Simulation summary

With rev-vdW-DF2, we obtain for CH₃CH(CH₃)NCHCHNC(CH₂)CH₃/δ-Ni₂Si(100) (Ni-terminated, axes b < a < c) a shortest C–Ni bond length between adsorbate and surface of 2.04 Å, a shortest N–Ni bond length between adsorbate and surface of 2.04 Å, a shortest N–Si bond length between adsorbate and surface of 1.84 Å, a shortest H–Ni bond length between adsorbate and surface of 1.78 Å, a longest intra-adsorbate C-C bond length of 1.53 Å and a longest intra-adsorbate C-N bond length of 1.50 Å.
With transition-state theory on HSE06-D3(BJ)//r2SCAN+rVV10, we obtain for the reaction Hf-O-H* + HfCl4 → Hf-O-HfCl3* + HCl (next cycle's ligand exchange; following O-H* + HfCl4 → O-HfCl3* + HCl and then O-HfCl3* + H2O → O-HfCl2(OH)* + HCl and then O-HfCl2(OH)* + H2O → O-HfCl(OH)2* + HCl and then O-HfCl(OH)2* + H2O → O-Hf(OH)3* + HCl; the grafted Hf is bonded to one O and one OH of the surface) on alpha-cristobalite SiO₂ (101) surface, single silanol coverage 4.9 /nm² (1.63 nm² cell) (remark: r2SCAN+rVV10 missed its lab check on barriers; a lower path may exist) a log10 of the rate coefficient in s⁻¹ for crossing the barrier out of the adsorbed state at 100 °C of -3.2, a log10 of the rate coefficient in s⁻¹ for crossing the barrier out of the adsorbed state at 200 °C of 0.2, a log10 of the rate coefficient in s⁻¹ for crossing the barrier out of the adsorbed state at 300 °C of 2.5 and a log10 of the rate coefficient in s⁻¹ for crossing the barrier out of the adsorbed state at 400 °C of 4.1.
Calculations on Al(CH₃)Br₂ adsorbed on Al-terminated γ-TiAl(110) with r2SCAN+rVV10//rev-vdW-DF2 (remark: the same calculation in rev-vdW-DF2 missed its lab check; some starts fell apart, so it may be short-lived; the slab's lower magnetic state isn't used) yield an adsorption energy, with more negative values meaning stronger binding of -1.93 eV and a formation energy w.r.t. Al(s) + HBr(g) + CH₄(g) + H₂(g) of -3.47 eV.
With r2SCAN ΔSCF, we obtain for V_O in rhombohedral LaAlO₃ (charge 0, atom: Al with 5 O at 1.88 to 1.90 Å, 1.9 Å from the defect) (remark: such values missed their lab check, which had only other elements) an Al 2p core-level shift relative to the perfect crystal of -0.46 eV, an Al 2p initial-state CLS vs. defect-free bulk of 0.02 eV and a final-state contribution to the Al 2p core-level shift relative to the perfect crystal of -0.48 eV.
With r2SCAN+rVV10, we obtain for a surface Al atom (bonded to 9 Al, and to Cl of the adsorbate; 0.3 Å above the adsorbate-free surface's top heavy atom) beside intact adsorbed AlMe2Cl on bare Al(111) (coverage 0.91 per nm²) a shortest Al–Al bond length of 2.82 Å, a largest bonded Al–Al distance of 3.01 Å and a bond length between surface Al and adsorbate Cl of 2.43 Å.
With r2SCAN meta-GGA, we obtain for an O atom (bonded to 2 In and 2 Ga; 3.19 Å from the defect) at an O vacancy (charge +2; the missing O was bonded to 1 In and 2 Ga; nearest metals Ga at 1.9 Å, Ga at 2.2 Å, In at 2.7 Å, Ga at 3.2 Å and Zn at 3.5 Å) in amorphous InGaZnO4 of low density (5.24 g/cm³) (remark: not checked against measurements; a learned potential made the glass; without the cell's charged background, about 0.2 eV higher per unit of positive charge; with the core hole its sign may differ) an initial-state O 1s core-level shift (CLS) from the mean O binding energy in the defect-free film of 0.48 eV and an initial-state O 1s core-level binding energy shift relative to the same atom in the defect-free structure of 0.08 eV.
Calculations on aqueous-phase scission of the yttrium–oxygen bond in Y(OH)F(H₂O)-OY(OH)₂(H₂O) (a molecular model for Y₂O₃) by HF (3 further explicit waters, etchant at 1 mol/L, a path on which the metal first binds the new group) with ωB97M-V/SMD//B3LYP-D4 (remark: this method missed its lab check; the change with temperature is unreliable; another path, with a much lower barrier, may be taken instead; the metal has fewer neighbors than in many solids, so may react far more easily than its film; the metal may hold too few waters; ωB97M-V's barriers on metals are below measured ones; forms with a further bridge, which can be much lower, were left out) yield a Gibbs free energy of activation ΔG‡ at 80 °C for the greatest climb from the reactants or any previously reached minimum of 45.2 kJ/mol and a log10 of the pseudo-first-order Eyring rate constant per bond in s⁻¹ at 80 °C and 1 mol/L etchant of 6.2.
Calculations on the HfS₂ (top)/ZrS₂ (bottom) bilayer with antiparallel alignment and AbC AcB stacking (sites lettered from the bottom, anions in capitals, strained to a common lattice) with r2SCAN+rVV10 (remark: not checked against measurements) yield a zone-center VBM energy with the top-side vacuum level set to zero of -6.711 eV, a fraction of the VBM probability density in layer 1 from the bottom of 80 %, a fraction of the VBM probability density in layer 2 from the bottom of 20 %, a conduction band minimum at M relative to the top vacuum level of -5.276 eV, a wavefunction weight on layer 1 from the bottom at the conduction band edge E_c of 99 % and a wavefunction weight on layer 2 from the bottom at the conduction band edge E_c of 1 %.
Calculations on the impurity-diffusion jump of one antimony atom into a neighboring iridium vacancy in Ir (Fm3̄m) (2.72 Å jump with fractional vector 0, 0.5, 0.5) with RPBE (remark: not checked against measurements) yield an activation barrier for the jump of 0.68 eV.
Calculations on the fourth transition state in the aqueous cleavage of the Ge-O bond of Ge(OH)3-OGe(OH)3 (a cluster model of GeO2) by acid hydrolysis with H3O⁺ (3 further explicit waters, etchant at 1 mol/L, associative path; at this point: Ge-O breaks) with B3LYP-D4/C-PCM yield an interatomic distance r(Ge-O) for the bond to the departing group of 2.380 Å and an imaginary-mode frequency ν_i (magnitude) of 76 cm⁻¹.
Calculations on C_B in zinc-blende BN with r2SCAN meta-GGA yield a Q_Bader(C), q = +1 of 1.11 e, a Q_Bader(C), q = 0 of 0.93 e and a Q_Bader(C), q = -1 of 0.41 e.
With rev-vdW-DF2, we obtain for bond cleavage in SiH₂N(CH₃)₂* to yield N(CH₃)₂* and SiH₂* on the Si-terminated HfSi(210) slab (bulk cell with b < c < a) (remark: not checked against measurements) a ΔE_r (each adsorbed species calculated separately) of 0.42 eV.
With r2SCAN+rVV10, we obtain for MoCl5 adsorbed on amorphous Ta₂O₅ surface with an OH density of 4.7 nm⁻² (1.27 nm² cell) (remark: includes a surface proton's move; one patch of a glass that a learned potential made; the slab has a lower form) a Δμ_z of the cell on adsorption, with z along the outward normal and positive meaning positive end outward of -1.34 e Å, a ΔE_ZPE of adsorption of 0.03 eV and a harmonic-limit adsorption entropy at 250 °C, 1 bar of -195 J/(mol K).
Calculations on AlBr₃⁻ formation from gaseous AlBr₃(C₂H₄) by electron-induced dipolar dissociation with loss of C₂H₄⁺ with CCSD(T)//ωB97X-D3(BJ) (remark: not checked against measurements) yield a thermodynamic threshold (T = 0 K) of 9.42 eV.
With r2SCAN-D4//ωB97X-D3(BJ), we obtain for C₂F₅⁻ formation from gaseous C₂F₅CH₂OH by electron-induced dipolar dissociation with loss of CH₂OH⁺ (parent molecule: 2,2,3,3,3-pentafluoro-1-propanol) (remark: not checked against measurements) a thermodynamic threshold (T = 0 K) of 9.68 eV.
Calculations on the gas-phase dissociative electron attachment e⁻ + AsH2(NEt2) → AsH(NEt2) + H⁻ with r2SCAN-D4//ωB97X-D3(BJ) (remark: not checked against measurements) yield a thermodynamic threshold (T = 0 K) of 2.01 eV.
With B2GP-PLYP-D3(BJ)//ωB97X-D3(BJ), we obtain for the gas-phase dissociation HfCl3(OMe) → HfCl2(OMe) + Cl (remark: not checked against measurements) a ΔE_diss(0 K) of 5.32 eV.
Calculations on a stack of α-In2Se3-type In2S3 (fourfold side down), α-In2Se3-type In2S3 (fourfold side up) and α-In2Se3-type In2S3 (fourfold side up) (bottom to top) in AbBcA BaCcB CbAaC stacking (sites lettered from the bottom, anions in capitals) with rev-vdW-DF2 with spin-orbit coupling (remark: not checked against measurements; rough, as the gap is nearly or fully closed) yield a wavefunction weight on layer 2 from the bottom at the conduction band edge E_c of 9 % and a wavefunction weight on layer 3 from the bottom at the conduction band edge E_c of 89 %.
Calculations on SiCl₃N(CH₃)₂* → N(CH₃)₂* + SiCl₃* on the Si-terminated (101̄1) surface of hexagonal MoSi₂ with rev-vdW-DF2 (remark: not checked against measurements) yield a ΔE_r (each adsorbed species calculated separately) of -0.51 eV.
With RPBE//rev-vdW-DF2, we obtain for the SiH/Ni(111) adsorption system (remark: the same calculation in rev-vdW-DF2 missed its lab check) a formation energy referenced to gas-phase SiH₄ and H₂ of -0.75 eV.
Calculations on a free-standing (111) slab of nonpolar orthorhombic (Pbcn) HfO₂ with 5 cation layers (indexed on a 4.9 × 5.7 × 5.2 Å cell, with 1 HF taken up on each face per 48 Å² cell) with r2SCAN+rVV10 (remark: not checked against measurements) yield an average bond length d_avg in cation layer 1 from the surface (mean of both sides of the slab) of 2.052 Å, an average bond length d_avg in cation layer 2 from the surface (mean of both sides of the slab) of 2.081 Å and an average bond length d_avg in cation layer 3 from the surface (mean of both sides of the slab) of 2.080 Å.
With optB88-vdW//r2SCAN+rVV10, we obtain for the reaction PhPO3H2 → C6H6O3P* + H* (by C-H scission; PhPO3H2 = phenylphosphonic acid) on pristine Ru(0001) (1.01 nm² cell) (remark: not checked against measurements) a reaction energy from the separated reactants to the adsorbed products of -2.75 eV.
Calculations on Sn-segregated Mo(001)/TiN(001) coincidence interface (one solute atom per 0.79 nm², matched at 8:9 surface cells, rotated by 45°, TiN strained by -0.7% and -0.7%) with r2SCAN meta-GGA (remark: not checked against measurements; an idealized interface, with no sites tried inside the TiN) yield an E_seg,min (from a bulk Mo substitutional site, negative if bound) of -1.32 eV.
With r2SCAN+rVV10, we obtain for a free-standing (111) film of 5 cation layers cut from polar orthorhombic (Pca21) Hf0.5Zr0.5O2 (polar axis c, Hf and Zr in alternate planes, at -1.5% biaxial strain, bare) (remark: not checked against measurements; the k-mesh can miss a band edge) a surface ionization energy at the positive end of the polarization of 5.22 eV, an ionization potential of the negatively polarized surface of 7.38 eV, an electron affinity (positive polarization face) of 2.46 eV, an electron affinity of the negative polar surface of 4.62 eV and a theoretical energy gap (counting any surface states) of 2.76 eV.
Calculations on the gas-phase dissociative ionization e⁻ + Ge(vinyl)3 → Ge(vinyl)2 + C2H3⁺ + 2 e⁻ with ωB97M-V//ωB97X-D3(BJ) (remark: not checked against measurements) yield a thermodynamic threshold (T = 0 K) of 10.68 eV.
Calculations on solid Ni(tmeda)(acac)2 (molecular crystal, space group Pc, 2 formula units per primitive cell) with rev-vdW-DF2 (remark: this method missed its lab check on differences between like compounds; this functional's sublimation energies depend on the pseudopotentials) yield an electronic energy change on sublimation (no vibrational terms) of 121.3 kJ/mol, a molar enthalpy of sublimation at T = 298 K, taken as the electronic sublimation energy minus 2RT of 116.4 kJ/mol, an energy cost of breaking up the lattice into free molecules without geometry relaxation of 129.1 kJ/mol and a single-molecule energy change on optimisation in vacuo from the solid-state geometry of -7.7 kJ/mol.
With B3LYP-D4/C-PCM with no outer waters, we obtain for CH₅N in water (singlet; ligand, in any protonation state: methylamine) a highest vibrational wavenumber in the harmonic approximation of 3563 cm⁻¹.
Calculations on AlBr₂I* on Al-terminated Al₃Ta(110) with RPBE//rev-vdW-DF2 (remark: the same calculation in rev-vdW-DF2 missed its lab check on binding energies) yield a harmonic-oscillator adsorption free energy at 10 Pa, 200 °C of -0.16 eV, a harmonic-oscillator adsorption free energy at 10 Pa, 300 °C of 0.11 eV and a harmonic-oscillator adsorption free energy at 10 Pa, 400 °C of 0.38 eV.
With ωB97M-V//ωB97X-D3(BJ), we obtain for gaseous WO(OH)⁺ (cation of: hydroxooxotungsten) a spin degeneracy of the electronic ground state of 3.
With r2SCAN + T-matrix and Boltzmann transport, we obtain for Fe_Zn in zincite (ZnO) (charge +1, 5 unpaired electrons, no free-carrier scattering, 1e20 defects/cm³, averaged over directions) (remark: this method missed its lab check on dopants that give free carriers; leaves out scattering by the defect's spin or reorientation) a lattice thermal conductivity at 300 K with defect scattering from the mass difference only of 47.8 W/(m K).
Calculations on the reaction Hf(NMe2)4 → C8H23HfN4* + H* (by C-H scission; Hf(NMe2)4 = tetrakis(dimethylamido)hafnium) at a full inhibitor layer of aniline (bound by aniline + OH* → C6H6N* + H2O; 3.8 per nm²), less one molecule per cell, on disordered RuO₂ layer on Ru(0001), with 3.8 OH per nm² (a model of ruthenium's native oxide) (1.57 nm² cell) with r2SCAN+rVV10 (remark: its electronic state is in doubt; one patch of a glass that a learned potential made) yield a H–O distance of the forming or breaking bond in the activated complex of 1.28 Å, a C–H distance of the forming or breaking bond in the activated complex of 1.34 Å and a C–Ru distance of the forming or breaking bond in the activated complex of 4.10 Å.
Calculations on the gas-phase reaction AuMe(NH3) → AuMe + NH3 with a collision-limit estimate on r2SCAN-D4//PBE0-D3(BJ) (remark: not checked against measurements) yield a log10 k_∞ (s⁻¹), upper bound, 200 °C of 3.6, a log10 k_∞ (s⁻¹), upper bound, 300 °C of 5.9 and a log10 k_∞ (s⁻¹), upper bound, 400 °C of 7.6.